Calculated properties

reaction of H₃PO₄ with Zn(OH)(H₂O)₂–SH (model compound for ZnS) that cleaves the Zn–S linkage in aqueous solution, explicit solvation by 3 further H2O, 1 mol dm⁻³ etchant, mechanism in which the metal first coordinates the new ligand; B3LYP-D4/C-PCM (remark: this method missed its lab check; the metal has fewer neighbors than in many solids, so may react far more easily than its film; the metal may hold too few waters; ωB97M-V's barriers on metals are below measured ones); Gibbs energy rise at 25 °C (between the two points that set ωB97M-V's barrier): 64.8 kJ/mol
the aqueous cleavage of the Si-Ge bond of SiH2(OH)-Ge(SiH3)3 (a cluster model of SiGe) by HF2⁻, 3 further explicit waters, etchant at 1 mol/L, associative path; B3LYP-D4/C-PCM (remark: this method missed its lab check; rough, as its top isn't a saddle; ωB97M-V's barriers for Ge and SiGe are far above those from measured etch rates); Gibbs energy rise at 25 °C (between the two points that set ωB97M-V's barrier): 57.7 kJ/mol